Simulation summary

At the r2SCAN meta-GGA level, Ti2W3 (R-3m) (+3% biaxial strain in the (0001) plane, other dimensions held) (remark: without LO-TO splitting) shows a highest optical phonon frequency at Γ of 255 cm-1.

According to DFT (PBEsol), MgZn$_{5}$S$_{4}$Se$_{2}$ (#156) has a calculated band gap of 1.57 eV.